Computed values

wurtzite GaN (P63mc), Ca on Ga's site next to interstitial Be, charge +1, C1 but nearly Cs symmetry, local vibrational mode: the 4th highest of 9 found about its light atoms, in a phonon gap by DFT (r2SCAN) (remark: further local modes may be missing) => normalized kinetic energy distribution (KED) weight of the N atom contributing most to the mode out of 3 nearby 0.19, mode kinetic energy fraction on the 2nd-largest contributor of 3 nearby N atoms 0.19, kinetic energy distribution (KED) fraction for the Be atom in the defect 0.15, squared amplitude of the normalised mass-weighted eigenvector on one N atom at a distance of 1.67 Å from the defect Be 0.07, squared amplitude of the normalised mass-weighted eigenvector on one N atom at a distance of 1.68 Å from the defect Be 0.06, fraction of the mode's kinetic energy on a nearby N atom (3rd largest contribution among 3 such atoms) 0.05